Calculated properties

Formula  Symmetry  System  Method  Remark  Top optical phonon [cm-1]
Ti2Hf3CN4  P-6m2, no. 187  -  PET-OMat-S (machine-learned potential)  without LO-TO splitting  605
CdZn3Se4  R3m  +2.4% biaxial strain in the (11-20) plane, other dimensions held  r2SCAN  without LO-TO splitting  221
In5PAs4  I-4m2, no. 119  biaxial ε_∥ = -1.2%, (001) plane  SevenNet-l3i5+D3(BJ) (machine-learned potential)  without LO-TO splitting  324
CaTiF6  Fm-3m, no. 225  -  r2SCAN  without LO-TO splitting  654
SeO2  Pmc21  +3% uniaxial strain along [010], other dimensions held  HSE06+D3  without LO-TO splitting  962
MgHfAgZn  F-43m, no. 216  -  LDA  without LO-TO splitting  255
SnSc4Se7  P-3m1, no. 164  -  rVV10  without LO-TO splitting  270
Pd3CuNi2In6  R-3  on the lattice of Pd3CuAu2In6  PBEsol  without LO-TO splitting  183
Al4AsBi3  R3m  -  SevenNet-l3i5 (machine-learned potential)  without LO-TO splitting  275
AgZn2GaSe4  I-42m, no. 121  under uniaxial strain of +2.4% in the [110] direction, other dimensions fixed  r2SCAN  without LO-TO splitting  240
Sr2Zn  I4/mcm, no. 140  -  PET-MAD-S 1.6 (machine-learned potential)  without LO-TO splitting  112
rock salt ZrO  Fm-3m, no. 225  -  LDA  without LO-TO splitting  420